Computed values

At the r2SCAN ΔSCF on HSE06 geometries level, a Si atom (bonded to 3 O at 1.61 to 1.63 Å and 1 Si at 2.32 Å; 0.5 Å into the Si from the interface) in a stack of SiO$_2$/Si(001) stack compressed biaxially by 1.5% (remark: atoms' shifts narrowly missed their lab check; one small model of the interface; the frozen core made Si's shifts 12% too large in test molecules) shows a Si 2p binding energy shift relative to the average inside the Si layer of 2.30 eV.